DFT results

* hexagonal Hf5Si3 [#193], r2SCAN structure: r2SCAN + Boltzmann transport with a constant relaxation time (remark: this method missed its lab check on Hall coefficients for a constant mean free path; the mean Hall coefficient's sign depends on the scattering that is assumed) ordinary R_H (B ∥ a, B → 0, 295 K) -0.819 ×10⁻¹⁰ m³/C, ordinary weak-field Hall coefficient at 295 K with the field along the c axis (negative for electron-like carriers) 6.42 ×10⁻¹⁰ m³/C, orientation-averaged normal Hall coefficient at 295 K (low field, negative for n-type conduction) 1.59 ×10⁻¹⁰ m³/C